- ordered Si0.5Sn0.5 (R3m, rhombohedral): DFT-PBEsol V/N 26.9 Å3/atom
- Ga2AlSbAs2 (I-4m2, tetragonal): DFT-PBE V/N 25.7 Å3/atom
- ordered Ta0.5Nb0.5As (R-3m, rhombohedral): DFT-r2SCAN V/N 18.1 Å3/atom
- In3GaP2As2 (Cm, monoclinic), +1% strain applied along the [010] axis: DFT-r2SCAN V/N 25.7 Å3/atom